Computed values

Task: estimate the DFT-PBEsol result for the (100) surface of In2MnTeO8 [Cmmm] (9.9 Å film).
Answer: surface formation energy 1.6 J m-2

Task: estimate the DFT-PBEsol result for neutral fluorine at an interstitial site in SrCoAsO6 [P312] (27-atom simulation cell) (remark: doubtful).
Answer: computed largest gap near EF 0.822 eV

Q: What does DFT-r2SCAN give for a (10-10) thin film of MgCd3Zn2S6 (~12 Å slab cut parallel to {11-20} of the hexagonal parent structure, with Te occupying the outermost S sites)?
A: The electron affinity χ is 3.6 eV.

Q: What does optB86b-vdW give for the (100) surface of Ti2Al3 [I4/mmm] (8.3 Å film)?
A: The E_vac − EF is 3.8 eV.

Task: estimate the DFT-PBEsol result for a (100) thin film of ScCoC2 (about 12 Å thick, with iron in place of the outermost cobalt).
Answer: magnetic moment per atom 0.1 Bohr magnetons per atom

Task: estimate the DFT-PBEsol result for zinc replacing gallium in Ti6Ga2C [Fm-3m] (on 1 of 8 sublattice sites).
Answer: lattice parameter a 8.102 Å, average of the 12 shortest interatomic distances from the doping site 2.870 Å and relative variation of the volume per atom -0.001 %

Task: estimate the DFT-PBEsol result for the (100) surface of BaIr2As2 [I4/mmm] (6.1 Å film).
Answer: surface formation energy 1.2 J m-2

Q: What does B1WC give for sulfur replacing oxygen (4-fold site) in Ba2CaMoO6 [C2/m] (on 1 of 18 sublattice sites)?
A: The computed largest gap near EF is 2.669 eV and the computed energy gap between occupied and unoccupied states is 2.669 eV.